Calculated properties

the gas-phase dissociation SiH3Cl⁻ → SiH2Cl + H⁻; ωB97M-V//ωB97X-D3(BJ) (remark: not checked against measurements; the ion is at best metastable); ΔE_diss(0 K) 2.80 eV
polar orthorhombic ZrO2 (space group 29) with cation-site Ca at 3.12% and compensating O vacancies on 1.56% of the O sublattice, (111) film at +1% biaxial strain, one quasi-random Zr31CaO63 cell; LDA (remark: not checked against measurements); average clamped static dielectric constant 25.8; through-thickness static dielectric constant at fixed strain 25.9; average ion-clamped dielectric constant ε∞ 5.42; static dielectric constant along the long a axis at fixed strain 21.8; ε22^S (static) 27.4; static dielectric tensor component ε33 at fixed strain, with 3 along the polar axis c 28.1
a C dangling bond (backed by three Si) with added H near the interface of SiO2 on the polar faces of 4H-SiC (model 3), 0.9 Å into the 4H-SiC from interface 2, the C face, (000-1), of 4H-SiC against SiO2; r2SCAN (remark: one site in one model; shallow levels aren't counted; a lower structure may be missing); q (stable for all EF in the 4H-SiC gap) 0.00 e
gas-phase dissociative electron attachment e⁻ + BMe(OiPr) → B(OiPr) + CH3⁻; ωB97M-V//ωB97X-D3(BJ) (remark: not checked against measurements); thermodynamic threshold (T = 0 K) 2.22 eV
HfSiO4 (#141), vacancy on the O sublattice next to a Si-on-Hf antisite defect (V(O)–Si(Hf)), charge +2, Cs symmetry, local vibrational mode: the highest of 5, mostly of atoms other than the defect's Si, in a phonon gap; RPBE at r2SCAN's lattice (remark: its lab check passed, but had no case like this); harmonic mode frequency ω at a supercell size of 96 sites 821 cm^-1
m-phase ZrO2 (P21/c) containing scandium at 6.25% and tantalum at 6.25% of all cations, stress-free, one quasi-random Zr28Sc2Ta2O64 cell; r2SCAN+rVV10 (remark: not checked against measurements); total energy relative to the ferroelectric orthorhombic phase (Pca21) -35.4 meV per formula unit
β-Si3N4(10-10) with 4.5 NH2 and 4.5 NH per nm², etch step (*N)3Si(NH2) + H2O(g) → (*N)3Si(OH) + NH3(g) (H2O replacing NH2), 1.32 nm² cell; HSE06-D3(BJ)//r2SCAN+rVV10 (remark: not checked against measurements); binding energy of the reactant to the surface (negative if bound) -0.58 eV; overall reaction energy (isolated reactants to isolated products) -0.59 eV; rxn energy (sep. reactants → sep. products, best site found) -0.71 eV; energy of the adsorbed products relative to the separated reactants -1.01 eV; desorption energy of the gas-phase product 0.42 eV
initially bare ZrO2(-111) (monoclinic phase), 10.5 O/nm² exchanged, 2 F in for every O out, reaction O(surface) + 2 HF(g) → 2 F(surface) + H2O(g), 1.33 nm² cell; r2SCAN+rVV10 (remark: not checked against measurements; a rebuilt layer, which a real surface needn't reach); mean reaction energy between zero coverage and this coverage -1.71 eV; mean reaction energy between 6.8 nm⁻² and this coverage -1.32 eV
amorphous hydrogenated carbon (a-C:H) containing 36 at.% hydrogen (C96H54 model), one HF molecule, at one cell's lowest site, centred 2.38 Å from the nearest atom of the undisturbed glass, closest contact H to C 2.12 Å, at rest; r2SCAN+rVV10 (remark: the glass is a bond-switching model); net molecular charge (Bader) -0.08 e; molecular bond distance d_mol 0.959 Å; maximum host-atom displacement 0.07 Å; ΔE_strain of the amorphous host 0.01 eV
fluorinated wurtzite ZnO(10-10), with 11.9 F per nm², surface Zn atom (bonded to 2 O and 2 F, and to Cl of the adsorbate; 2.7 Å below the adsorbate-free surface's top heavy atom) beside reacted MoO2Cl2 (split into ClMoO2 (on F, O and Zn) and Cl (on Zn)), coverage 0.75 per nm²; r2SCAN on r2SCAN+rVV10 geometries (remark: the surface is metastable, as it has a lower form; other products may be lower); ground-state q_Bader(Zn) 1.36 e; Bader charge of Zn with the core hole (hole charge included) 1.95 e
gas-phase dissociative electron attachment e⁻ + AlHEt2 → AlHEt⁻ + C2H5; ωB97M-V//ωB97X-D3(BJ) (remark: not checked against measurements); thermodynamic threshold (T = 0 K) 2.29 eV
cubic diamond (C), N in an interstitial position (N(i)), in its lowest form at each charge; DD-r2SCAN; donor level (+/0) above Ev 0.70 eV; ∂(ε(+1/0) − E_VBM)/∂P 0 meV/GPa; pressure coefficient of the (+1/0) transition level relative to the conduction band, as depth below the CBM 5 meV/GPa
Ti (#194), in tension along [0001], other stresses relaxed; r2SCAN (remark: in r2SCAN the structure is unstable, or nearly so, even before it's strained); length of the most stretched Ti–Ti bond at 0% tensile strain 2.872 Å; length of the most stretched Ti–Ti bond at 1% tensile strain 2.888 Å; length of the most stretched Ti–Ti bond at 2.5% tensile strain 2.913 Å; length of the most stretched Ti–Ti bond at 5% tensile strain 2.955 Å; length of the most stretched Ti–Ti bond at 7.5% tensile strain 2.997 Å; length of the most stretched Ti–Ti bond at 10% tensile strain 3.040 Å
Ru (#194), free-standing wire, 0.8 nm across and running along [2-1-10],, 10 atoms per repeat, 300 K, current along the wire; r2SCAN (remark: not checked against measurements; magnetic here, unlike the bulk, perhaps spuriously; functionals differ widely on its moments); G_ball 8.90 G₀; ballistic conductance per unit area 1.38 ×10¹⁵ S/m²; Sharvin conductance per unit area relative to the bulk value 0.945; bulk-normalized conductivity (CRTA, same τ as bulk) 0.558; ratio of majority-spin to total ballistic conductance 52 %
F⁻ formation from gaseous BF(OH) by electron-induced ion-pair dissociation, leaving B(OH)⁺; B2GP-PLYP-D3(BJ)//ωB97X-D3(BJ) (remark: not checked against measurements); thermodynamic threshold (T = 0 K) 11.31 eV
single Co adatom on one-layer WS2; rev-vdW-DF2 (remark: the same calculation in r2SCAN+rVV10 missed its lab check on barriers); lowest hopping diffusion barrier 0.896 eV
diffusion of the pair of substitutional S and a vacancy on Al sites along the Σ3 (111)[1-10] symmetric tilt grain boundary in CsCl-type IrAl; PBEsol (remark: not checked against measurements); energy of the defect at the boundary minus that of the same defect in bulk IrAl 0.20 eV
surface step N2H4* + O* → NH2NH* + OH* on an Mo(110) slab carrying 10.7 preadsorbed O atoms per nm², 1.12 nm² cell; optB88-vdW//rev-vdW-DF2 (remark: the same calculation in rev-vdW-DF2 missed its lab check on clean surfaces' barriers; the layer has a lower arrangement that the search missed; the layer rearranges into a higher form than its reference, and a lower one may exist); barrier height from the separately adsorbed reactants 1.27 eV; ETS − E(separately adsorbed products) 1.52 eV; transition-state destabilisation relative to the clean surface, both energies referenced to the gas (positive = less stable) 0.85 eV
bare anatase TiO2(101), ordered monolayer of the thiol C8H18S (R-SH → RS* + H*, R = octyl, H* on a surface anion), 3.45 molecules per nm², 2 per cell; BEEF-vdW on rev-vdW-DF2 geometries (remark: not checked against measurements; protons moved, so the layer isn't quite the equation's product); SAM formation energy per molecule vs the unfunctionalized surface and gas-phase precursor (negative if exothermic) -1.01 eV
heavily Bi-doped Si3Ge (P-4m2) with 6.25% substitution on the Ge sublattice (7.5×10²⁰ cm⁻³), ordered alloy, periodic array of neutral dopants, at the undoped r2SCAN lattice, no spin-orbit coupling; TASK on r2SCAN geometries (remark: not checked against measurements); theoretical energy gap of the pure host crystal 0.757 eV
non-crystalline In–Ga–Zn oxide with [In]:[Ga]:[Zn] = 5:1:6, H atom (neighbours Zn at 1.67 Å (which has 3 O), In at 1.84 Å (5 O); nearest O at 2.46 and 2.65 Å) at an O vacancy holding one H (charge -1; as H on metal; the missing O was bonded to 1 In and 3 Zn; nearest metals Zn at 1.6 Å, Zn at 1.8 Å, In at 2.0 Å, Zn at 2.2 Å and Zn at 3.1 Å); r2SCAN (remark: such values missed their lab check, which had only other elements; a learned potential made the glass; it may ionize in a larger cell; metals trap two of the electrons, and in HSE06 such forms are almost never as stable as charge +1); ²H quadrupole coupling constant C_Q 0.076 MHz; EFG tensor asymmetry 0.22
polar orthorhombic (Pca21) Hf0.75Zr0.25O2 with Ba on 3.12% of the cation sites and compensating vacancies on 1.56% of the O sites, stress-free, one quasi-random Hf23Zr8BaO63 cell, single domain, axis 1 the long one and 3 along the polarization as counted from fluorite; r2SCAN (remark: not checked against measurements); piezoelectric stress coefficient e33 -1.34 C m⁻²; piezoelectric stress coefficient e31 -1.86 C m⁻²; piezoelectric stress coefficient e32 -1.71 C m⁻²; piezoelectric stress coefficient e15 -0.32 C m⁻²; piezoelectric stress coefficient e24 0.56 C m⁻²
Hf0.5Zr0.5O2 (polar orthorhombic, No. 29) doped with La and P on 6.25% and 6.25% of the cation sites respectively, stress-free, one quasi-random Hf14Zr14La2P2O64 cell, single domain, axis 1 the long one and 3 along the polarization as counted from fluorite; HSE06 (remark: not checked against measurements; the polar phase is strongly distorted; a more distorted form of the stress-free polar phase is lower; functionals disagree widely); piezoelectric stress coefficient e33 0.58 C m⁻²
interstitial F at the (101) twin boundary in NiSi with the MnP structure, one solute atom per 1.01 nm²; r2SCAN (remark: not checked against measurements; the fracture surfaces are metastable); Rice-Wang embrittlement energy per solute atom, signed negative for embrittlers and positive for cohesion enhancers, solute at its lowest-energy site on either fracture surface -2.61 eV; change in ideal work of separation per area, solute in its most stable free-surface site on either side -0.41 J/m2; fracture-surface segregation energy, lowest over the sites of both surfaces, relative to interstitial solute in bulk NiSi (negative = attractive) -4.61 eV